Crystal  Space group  Case  Functional  Remark  CBM effective mass [mₑ]
monoclinic In5GaTe2Se4  Cm, #8  ultrathin sheet, number of layers: 1  PBE+D3(BJ)  -  0.17
triclinic Al2PO5  P-1, #2  -  r2SCAN  -  1.46
orthorhombic KNaTaNbO6  Pmmm, #47  -  PBE  doubtful  0.41
tetragonal ordered Ge0.5Si0.5S2  I-4, #82  -  r2SCAN  -  0.94
4H-SnS2  P63mc, #186  ultrathin sheet, number of layers: 1  LDA  -  0.36
monoclinic ordered WSe1.5S0.5  Cm, #8  ultrathin sheet, 2L  LDA  -  0.43
monoclinic ordered W0.5Mo0.5Te2  Cm, #8  -  optB88-vdW  doubtful  0.50
monoclinic Pb2Cd3HgSe2Te4  Cm, #8  -  LAK  -  0.29